HSE06 on r2SCAN geometries predicts that aluminum-doped diamond (Fd-3m, 3.12% of C sites substituted, 5.5×10²¹ cm⁻³) (neutral dopants arranged periodically, fixed undoped r2SCAN cell, without spin-orbit interaction) (remark: not checked against measurements; its carriers are neither clearly free nor bound; the valence band edge is ill-defined) has a calculated center of gravity of the in-gap impurity band relative to the valence-band maximum of 0.32 eV, a calculated lowest energy of the dopant-induced band in the gap, referenced to the top of the valence band of -0.30 eV, a calculated upper edge of the dopant-induced band in the gap with respect to the valence-band maximum of 1.02 eV, a degree of filling of the impurity band in the forbidden gap of 61 %, an Al contribution to the impurity band in the band gap of 13 % and a weight of the in-gap impurity band on the neighbors of Al of 37 %.
TASK on r2SCAN geometries predicts that silicon (space group Fd-3m) substitutionally doped with selenium to 7.7×10²⁰ atoms/cm³ (1.56 atomic percent) (neutral dopants arranged periodically, fixed undoped r2SCAN cell, without spin-orbit interaction) (remark: not checked against measurements; its carriers are neither clearly free nor bound) has a calculated center of gravity of the in-gap impurity band relative to the valence-band maximum of 0.98 eV, a calculated lowest energy of the dopant-induced band in the gap, referenced to the top of the valence band of 0.52 eV, a calculated upper edge of the dopant-induced band in the gap with respect to the valence-band maximum of 1.16 eV, a degree of filling of the impurity band in the forbidden gap of 93 %, a Se contribution to the impurity band in the band gap of 14 % and a weight of the in-gap impurity band on the neighbors of Se of 37 %.
r2SCAN meta-GGA gives Zn₂SnO₄ (P₄₁₂₂) doped with 1.5×10^21 cm^-3 Ge on Zn sites (6.25% substitution) (periodic neutral impurity centers of point group 2, first coordination shell of 4 O, pristine r2SCAN lattice vectors, non-SOC calculation) (remark: not checked against measurements; another form is close in energy, and other methods may prefer it) a calculated center of gravity of the in-gap impurity band relative to the valence-band maximum of 1.72 eV, a calculated lowest energy of the dopant-induced band in the gap, referenced to the top of the valence band of 1.19 eV, a calculated upper edge of the dopant-induced band in the gap with respect to the valence-band maximum of 1.82 eV, a degree of filling of the impurity band in the forbidden gap of 100 %, a Ge contribution to the impurity band in the band gap of 28 % and a weight of the in-gap impurity band on the neighbors of Ge of 45 %.